Within DFT-r2SCAN, a (110)-oriented tetragonal NiCrN<sub>2</sub> surface in I-42d (4.5 Å film) (remark: doubtful) is found to have a work function of 4.91 eV.

a (001)-oriented tetragonal Ni<sub>5</sub>Co<sub>4</sub> surface in I4/mmm (6.9 Å film) was studied in DFT-r2SCAN, where its work function equals 4.63 eV.

Within DFT-r2SCAN, a (100)-oriented tetragonal Ag<sub>3</sub>Ti<sub>2</sub> surface in P4/nmm (10.0 Å film) is found to have a work function of 3.71 eV.

a (110)-oriented tetragonal Fe<sub>2</sub>NbTi<sub>3</sub> surface in P4/mmm (10.4 Å film) was studied in DFT-PBEsol, where its work function equals 4.33 eV.

Within DFT-r2SCAN, a (010)-oriented orthorhombic GaNi<sub>2</sub>Y<sub>2</sub> surface in Immm (7.9 Å film) is found to have a work function of 3.77 eV.

Within r2SCAN+SOC, the (110) surface of ScTe in P4/nmm (11.3 Å film) is found to have a work function of 3.46 eV.

a (0001)-oriented hexagonal Al<sub>3</sub>Ti<sub>4</sub> surface in P6<sub>3</sub>/m (11.2 Å film) was studied in SG4, where its work function equals 4.25 eV.

Within DFT-PBEsol, a (111)-oriented cubic In<sub>2</sub>Zr<sub>6</sub>N surface in Fm-3m (10.3 Å film) is found to have a work function of 4.13 eV.

a (100)-oriented tetragonal RuSrSb<sub>2</sub> surface in P4/nmm (8.7 Å film) was studied in DFT-r2SCAN, where its work function equals 3.88 eV.

Within r2SCAN+SOC, the (001) surface of Ca3Au9Sn2 in C2/m (13.4 Å film) is found to have a work function of 3.70 eV.

Within DFT-HSE06, a nanosheet of SnMnSe<sub>4</sub> is found to have a work function of 5.68 eV.

A (11-20) film of La2PtPd (about 8 Å thick ({110} on the underlying cubic axes), with Gd for the outermost La) was studied in HSEsol (remark: doubtful: this k-mesh is coarse for a metal), where its work function equals 3.56 eV.